With r2SCAN, we obtain for Rh self-diffusion in the Σ5 (210)[001] symmetric tilt GB of fcc Rh (remark: this method missed its lab check) an activation energy Q for diffusion parallel to [001], incl. any defect formation of 1.97 eV, an activation energy Q for diffusion parallel to [12̄0], incl. any defect formation of 2.33 eV and an activation energy difference relative to bulk diffusion, along the easiest direction of -1.74 eV.